First-principles data

Q: What does DFT (r2SCAN) give for Cu2PbGeCl6 (R-3)?
A: The heat of formation is -0.87 eV per atom.

Task: estimate the r²SCAN+rVV10 result for CsAuC2 (P4/mmm).
Answer: heat of formation 0.12 eV per atom

Q: What does M08-SO give for CsKS (P4_2/mmc)?
A: The calculated minimum vertical band gap is 3.865 eV.

Q: What does MACE-MPA-0 (machine-learned potential) give for In5GaP4Sb2 (C222)?
A: The volume per atom is 28.5 Å3/atom.

Task: estimate the r²SCAN+D3(BJ) result for ordered GaBr2I0.5Cl0.5 (Cm).
Answer: lowest zone-center optical phonon frequency (negative if imaginary) 62.74 cm-1

Task: estimate the HSE12s result for Pt3GeSi2 (C222) (on the lattice of Pt3PdSi2).
Answer: calculated VBM–CBM gap 0.00 eV

Q: What does PET-OMAD-S (machine-learned potential) give for NaLi5 (P-62m)?
A: The Voigt–Reuss–Hill shear modulus is 3.79 GPa, the Hill Young's modulus EH is 10.28 GPa, the maximum phonon frequency at Γ (simulation cell) is 288.4 cm-1, the ΔH_mix from the P63/mmc end members Na and Li is 25.46 meV/atom, the Voigt-Reuss-Hill Poisson ratio ν_VRH is 0.355 and the longitudinal wave speed cL in a polycrystal is 4.919 km/s.

Task: estimate the DFT (PBEsol) result for Li2SrPbSb2 (P-3m1) (remark: without LO-TO splitting).
Answer: top zone-centre optical mode 313 cm-1

Task: estimate the hybrid DFT (HSE06) result for B7NP6 (I-4m2) (-2.4% uniaxial strain along [001]).
Answer: volume per atom 10.5 Å3/atom

Task: estimate the PET-OMAD-S+D3(BJ) (machine-learned potential) result for ordered YSc0.5Ga0.5N2 (R3m) (remark: without LO-TO splitting).
Answer: top zone-centre optical mode 640 cm-1

Task: estimate the hybrid DFT (HSE06) result for Zn3HgSe4 (Amm2) (remark: doubtful: it includes the strain energy of another functional's geometry).
Answer: ΔH_mix relative to HgSe (P42/mnm) and ZnSe (P42/mnm) 16.98 meV/atom

Q: What does DFT (r2SCAN) give for B2NP (P3m1) (at 8 GPa) (remark: without LO-TO splitting)?
A: The top zone-centre optical mode is 1008 cm-1.

Task: estimate the DFT (PBEsol) result for SrPbHf2S2O4 (Cm).
Answer: isotropic aggregate VS 2.924 km/s and θD from the mean sound velocity 372.9 K

Q: What does DFT (PBEsol) give for ordered Sc0.2Ga0.8N (I4/m)?
A: The volume per atom is 9.8 Å3/atom.

Q: What does DFT (r2SCAN) give for ordered Cd0.6Hg0.4Te (Imm2) (remark: without LO-TO splitting)?
A: The top zone-centre optical mode is 148 cm-1.

Task: estimate the DFT (r2SCAN) result for Cs3PS3 (R3m) (+1.5% uniaxial strain along [1-100]).
Answer: mean ε_trans -0.335 %